Computed values

According to DFT (PBEsol), a (001) slab of Ti2Ta2Nb2C3 (C2/m) (14.5 Å film) has a density of states within about 0.2 eV of the Fermi energy of 0.678 states/eV per atom.